First-principles data

[HSEsol] ordered Ge0.625Si0.375 [R3m, #160], uniaxial [11-20] strain of +2.4%, laterally clamped: calculated E_g (direct) = 1.051 eV, E_strain = 6.617 meV/atom, σ (uniaxial, tension positive) = 4.052 GPa
[SevenNet-0+D3(BJ) (machine-learned potential)] cesium metatantalate (CsTaO3) [Cmmm, #65]: frequency of the lowest Γ-point optical mode (negative values denote imaginary frequencies) = -157.9 cm⁻¹
[WC] ZrCu6Al [P4/mmm, #123] (remark: doubtful: it includes the strain energy of another functional's geometry): E_form = -0.07 eV atom⁻¹
[PET-OMAD-S (machine-learned potential)] Ca4PNBr2 [P2/m]: E_form = -1.54 eV atom⁻¹
[MS-PBEl] Au2CrO2 [P-3m1], +1% biaxial strain in the (0001) plane, other dimensions held (remark: doubtful: the k-mesh, or the interpolation on it, may be too coarse): net magnetic moment μ = 0.54 μ_B/atom
[PET-MAD-S 1.6 (machine-learned potential)] ordered Cd0.75Zn0.25Te [Pmm2, #25]: V/N = 33.4 Å^3/atom
[hybrid DFT (HSE06)] ordered ZrNbAl0.5Ga0.5 [Cmcm, #63]: electronic density of states near the Fermi level (within about 0.4 eV) = 0.651 states/eV per atom, maximum zone-centre vibrational frequency of the computational cell = 337.0 cm⁻¹
[DFT (r2SCAN)] Rb2Na4Ag2S3O [Pm, #6]: E_form = -1.01 eV atom⁻¹
[SG4] ordered Zn1.5Cd0.5AlPN4 [P1, #1]: calculated E_g (direct) = 2.144 eV
[DFT-PBEsol] Th2NAsO [P3m1, #156], ε_biax = +1.5% in the (0001) plane (remark: without LO-TO splitting): top zone-centre optical mode = 488 cm⁻¹
[hybrid DFT (HSE06)] CrVO4-type thallic phosphate: calculated E_g (direct) = 2.940 eV
[DFT-PBEsol] LuScTi4Co6 [I4/mmm], at 2.5 GPa: calculated E_g = 0.00 eV
[DFT (r2SCAN)] zinc orthosilicate (Zn2SiO4) [Pbam, #55]: frequency of the lowest Γ-point optical mode (negative values denote imaginary frequencies) = 81.35 cm⁻¹, isotropic average of the lattice thermal conductivity tensor at 300 K = 7.021 W/m-K, isotropic average of the lattice thermal conductivity tensor at 300 K in the absence of isotopic disorder = 7.098 W/m-K
[hybrid DFT (HSE06)] PtAg3 [P4/mmm, #123]: calculated E_g = 0.00 eV
[DFT-PBEsol] LaGa3 [Pmmn, #59]: V/N = 20.9 Å^3/atom
[DFT (r2SCAN)] Zn2InPN4 [Pmn21] (remark: doubtful): directionally averaged hole effective mass (harmonic mean) = 0.988 m₀